formula & space group & case & measured & functional & remark & result \\
\hline
CsKAsH & P3m1, no. 156 & - & - & GGA-PBEsol & without LO-TO splitting & top optical phonon 1873 cm-1 \\
InAl$_{2}$BSb$_{4}$ & Amm2, no. 38 & - & - & PET-MAD-S 1.6 (machine-learned potential) & - & elastic Debye temperature 273.3 K \\
niobium monoxide (NbO) & Pm-3m, no. 221 & +1% uniaxial strain along [111] & unstrained NbO (NaCl type, Pm-3m): band gap 0 eV (a metal, no gap) & HSE & - & computed band gap 0.00 eV \\
AgTlGeF$_{6}$ & P312, no. 149 & -4.5% biaxial strain in the (0001) plane & - & GGA-PBEsol & - & volume 17.5 Å³/atom \\